At the DFT (PBE) level, CrMn2AlN [P4/mmm] (in the CrMn2GaN lattice) shows a calculated VBM–CBM gap of 0.0 eV.
At the DFT (PBEsol) level, MgHf2O5 [Cmcm] (+1% biaxial strain in the (010) plane, other dimensions held) shows a calculated VBM–CBM gap of 4.8 eV.
According to DFT (PBEsol), YScV2O6 [P-3m1] has a calculated VBM–CBM gap of 0.0 eV.
According to HSEsol, a nanosheet of BiSBr has a calculated VBM–CBM gap of 2.1 eV.